Formula & Case & Method & Remark & Result \\
\hline
Ce-doped tetragonal Hf0.5Zr0.5O2 (P42/nmc) with 6.25% of the cation sites substituted & clamped to the polar phase's (001) plane at -3% biaxial strain, in its own lowest orientation, one quasi-random Hf15Zr15Ce2O64 cell & DFT (PBEsol) & not checked against measurements & minimum pseudocubic lattice parameter 4.909 Å; intermediate pseudo-cubic cell parameter 5.103 Å; max(apc, bpc, cpc) 5.235 Å \\
clean anatase TiO2(101) surface & ordered monolayer of the thiol C18H38S (R-SH → RS* + H*, R = octadecyl, H* on a surface anion) & r²SCAN+rVV10 on rev-vdW-DF2 geometries & this kind of calculation missed its lab check; at one density or more, not every molecule is bonded to the surface; at one density or more, protons moved, so the layer isn't quite the equation's product & grafting density giving the lowest per-molecule energy (of 2.58, 3.45 and 5.17) 2.58 molecules/nm² \\